NiCoO2 (space group R-3m) (+2.4% biaxial strain in the (0001) plane) was studied in MACE-MPA-0 (machine-learned potential), where its volume equals 10.9 Å³ per atom.

Within r²SCAN, digallium pentatelluride (space group I4/m) (under uniaxial strain of -1.2% in the [001] direction) is found to have a lowest optical phonon at the zone centre (negative if imaginary) of 66.42 cm⁻¹, a mean electronic relative permittivity of 12.11 and a long-wavelength refractive index (mean over directions) of 3.481.

Cs3KAu2AsP (space group Pm) (-1% biaxial strain in the (001) plane) was studied in DD-r2SCANH, where its calculated smallest direct gap equals 1.849 eV.

Within PET-OMat-S (machine-learned potential), Pd5AgSe (space group P4/mmm) is found to have an elastic constant C44 of 42.75 GPa, a Poisson's ratio (Hill average) of 0.373, a longitudinal speed of sound in a polycrystal of 4.171 km/s, a transverse speed of sound in a polycrystal of 1.880 km/s and an elastic Debye temperature of 247.4 K.

ordered Li₃Sb₀.₅As₀.₅ (space group P-6m2) (superlattice with 1/1 periodicity) was studied in PBEsol+D3, where its volume equals 17.0 Å³ per atom.

tetragonal tungsten trioxide (space group P4/ncc) (biaxially strained by -2% in the (001) plane) was studied in r²SCAN (remark: doubtful), where its shortest distance from O to its first shell of neighbours equals 1.734 Å.

Ge₃Bi₂S₆ (space group R3m) was studied in HISS, where its density of states within about 0.4 eV of the Fermi level equals 0.132 states/eV per atom.

Within HSE06+D3(BJ), SiSe (space group Cmc21) is found to have a calculated band gap of 1.13 eV.